Computed values

- Ga$_{2}$Mn$_{2}$MgO$_{8}$ (#44): r²SCAN+U density 4.76 g/cm³, energy above competing phases 64 meV/atom
- Sc$_{2}$SbTe (#166): r2SCAN density 5.51 g/cm³, energy above competing phases 34 meV/atom, cohesive energy 4.44 eV/atom, states at Fermi level 0.53 per eV per atom
- Bi$_{3}$YS$_{6}$ (#11): r²SCAN+rVV10 density 6.02 g/cm³, energy above competing phases 19 meV/atom, cohesive energy 3.97 eV/atom
- YSbTe (#129): r²SCAN+rVV10 density 6.70 g/cm³, energy above competing phases -68 meV/atom, cohesive energy 4.53 eV/atom, states at Fermi level 0.17 per eV per atom
- SnCdSbAs (#9): r²SCAN+rVV10 density 5.72 g/cm³, energy above competing phases 9 meV/atom, cohesive energy 2.77 eV/atom, states at Fermi level 0.00 per eV per atom
- ScPrSi (#139): r2SCAN density 4.76 g/cm³, energy above competing phases -31 meV/atom, states at Fermi level 0.51 per eV per atom
- Pt$_{3}$Rh (#139): r2SCAN density 19.06 g/cm³, energy above competing phases -2 meV/atom, cohesive energy 5.62 eV/atom, states at Fermi level 1.26 per eV per atom
- Li8Mg (I4/mmm): r2SCAN density 0.71 g/cm³, energy above competing phases 4 meV/atom, cohesive energy 1.60 eV/atom, states at Fermi level 0.43 per eV per atom
- α-Y$_{2}$Si$_{2}$O$_{7}$: r2SCAN density 4.37 g/cm³, energy above competing phases 7 meV/atom, cohesive energy 6.90 eV/atom; vs experiment: density = 4.18 g/cm³ (α, theoretical (X-ray) density)
- ordered ZnTe$_{0.8}$S$_{0.2}$ (#156): r²SCAN+rVV10 density 5.48 g/cm³, energy above competing phases 53 meV/atom, cohesive energy 2.72 eV/atom
- laitakarite (Bi4Se3) (R-3m): r²SCAN+rVV10 density 8.28 g/cm³, energy above competing phases 5 meV/atom, cohesive energy 2.90 eV/atom, states at Fermi level 0.046 per eV per atom
- Ag$_{2}$Cu$_{3}$ (#129): r2SCAN density 9.78 g/cm³, energy above competing phases 47 meV/atom, cohesive energy 3.44 eV/atom, states at Fermi level 0.29 per eV per atom
- Pd$_{21}$Ge$_{8}$ (#88): r²SCAN+rVV10 density 10.90 g/cm³, energy above competing phases -5 meV/atom, cohesive energy 4.82 eV/atom, states at Fermi level 0.28 per eV per atom; vs experiment: density = 10.92 g/cm³ (Pt8Al21 type)
- hexagonal SnMn$_{3}$ (#194): r2SCAN density 7.13 g/cm³, energy above competing phases 17 meV/atom, cohesive energy 3.28 eV/atom, states at Fermi level 0.73 per eV per atom
- Y2TiAl3 (R-3m): r2SCAN density 4.05 g/cm³, energy above competing phases -18 meV/atom, cohesive energy 4.44 eV/atom, states at Fermi level 0.30 per eV per atom
- ScDyS$_{3}$ (#62): r2SCAN density 4.76 g/cm³, energy above competing phases 2 meV/atom
- Nb$_{3}$B$_{4}$ (#71): r2SCAN density 7.30 g/cm³, energy above competing phases -6 meV/atom, cohesive energy 7.13 eV/atom, states at Fermi level 0.28 per eV per atom; vs experiment: density = 7.277 g/cm³ (X-ray density)
- AlAuTe$_{2}$ (#72): r²SCAN+rVV10 density 6.80 g/cm³, energy above competing phases 7 meV/atom, cohesive energy 3.48 eV/atom
- Ti$_{8}$C$_{5}$ (#166): r2SCAN density 4.58 g/cm³, energy above competing phases 21 meV/atom, cohesive energy 6.65 eV/atom, states at Fermi level 0.34 per eV per atom
- Ga$_{2}$Ti$_{6}$C (#123): r2SCAN density 5.34 g/cm³, energy above competing phases 36 meV/atom, cohesive energy 5.14 eV/atom, states at Fermi level 0.70 per eV per atom
- Ca2Al2Sn2O9 (Pbcn): r2SCAN density 4.64 g/cm³, energy above competing phases -18 meV/atom, cohesive energy 5.68 eV/atom
- GaPO$_{4}$ (#82): PBEsol density 3.03 g/cm³, energy above competing phases -58 meV/atom; vs experiment: GaPO4 (α-quartz homeotype, P3121): density = 3.57 g/cm³ (single crystal, 298 K)
- GaSr$_{2}$GeP (#36): r²SCAN+rVV10 density 4.27 g/cm³, energy above competing phases 22 meV/atom, cohesive energy 3.80 eV/atom, states at Fermi level 0.06 per eV per atom
- TcZr$_{4}$ (#87): r2SCAN density 7.29 g/cm³, energy above competing phases -11 meV/atom, cohesive energy 6.00 eV/atom, states at Fermi level 0.97 per eV per atom